In3Ga4PAs6 (P1), neutral Ga vacancy (site 4 of 4), 28-atom cell, from the pure elements
functional: r2SCAN+rVV10
defect formation energy: 3.6 eV

CoWP2 (No. 194)
functional: PET-OMat-S (machine-learned potential)
energy of formation: -0.5 eV per atom